Q: What does rev-vdW-DF2 give for CsCl-type AgSc(1 1 0) surface (12.2 Å film)?
A: The density of states within about 0.2 eV of the Fermi level is 1.082 states/eV per atom.

Task: estimate the PBE result for the (11-20) surface of In2PSb (P3m1) (6.7 Å film).
Answer: surface energy 0.3 J/m²

Q: What does SevenNet-0 (machine-learned potential) give for Bi2TaNbO8 (Pm)?
A: The highest zone-centre vibration of the computed cell is 723.5 cm⁻¹.

Task: estimate the PBEsol result for an isolated sheet of GeS<sub>2</sub>Se<sub>2</sub>Sn.
Answer: lattice constant a 3.604 Å, lattice constant b 6.252 Å, mean distance to the nearest neighbour 2.504 Å, height between the outermost atoms 3.011 Å and mean distance from Se to its 3 nearest neighbours 2.605 Å

Q: What does PBE give for an isolated sheet of Mo<sub>2</sub>S<sub>2</sub>SeTe (remark: doubtful)?
A: The electron affinity is 3.8 eV.

Task: estimate the PBEsol result for Sn2S3Te (R-3m).
Answer: theoretical gap between filled and empty levels 0.000 eV

Task: estimate the GLLB-SC result for zinc-blende GaP(1 1 0) surface (5.8 Å film).
Answer: theoretical smallest direct gap 1.653 eV
In experiments on bulk GaP (F-43m), the smallest direct gap is 2.77 eV (E0 transition).

Q: What does PBEsol give for wurtzite GeSi(10-10) surface (6.8 Å film, hydrogen-capped)?
A: The distance between the film's outermost nuclei other than H is 4.451 Å and the shortest distance between two atoms other than H is 2.391 Å.

Task: estimate the SevenNet-0 (machine-learned potential) result for GaIn<sub>2</sub>P<sub>3</sub> (#119).
Answer: energy of formation -0.3 eV per atom

Q: What does PBE give for NbO<sub>4</sub>Ti(1 0 0) surface (#119) (5.9 Å film)?
A: The surface energy is 0.6 J/m².

Q: What does r2SCAN give for W substituting for Nb in Ca2BiNbO6 (Amm2) (1 in 4) (remark: doubtful)?
A: The largest spin moment on one atom is 0.267 μB.

Q: What does PBEsol give for trigonal F<sub>6</sub>Li<sub>2</sub>Zr(10-10) surface (17.2 Å film)?
A: The mean distance to the nearest neighbour is 1.981 Å, the distance between the film's outermost nuclei is 15.81 Å and the shortest distance between two atoms is 1.873 Å.